Simulation summary

cubic GaAs, vacancy-magnesium pair (VAs–MgGa), charge +1, spin 1/2, about C3v symmetry, nucleus: As with 4 Ga at 2.44 to 2.47 Å, 6.01 Å from the atom with the most spin, mean of 3 alike by r²SCAN on HSE06 geometries (remark: this charge is never the stable one; not fully relaxed; the isotropic part lacks core polarization; in a test radical the isotropic part was over 25% off the all-electron value) -> ⁷⁵As isotropic hyperfine coupling constant a_iso 9.30 MHz, ⁷⁵As anisotropic hyperfine constant b (A∥ = a + 2b) 3.26 MHz